First-principles data

Crystal, Case, Functional, Remark, Adsorption energy penalty vs. the clean surface (positive = weaker binding) [eV]
atomic H adsorbed on Ru(0001) precovered with 5.0 H per nm², 1.59 nm² cell, rev-vdW-DF2, this method missed its lab check on clean surfaces; the clean surface's cell may differ in width, 0.04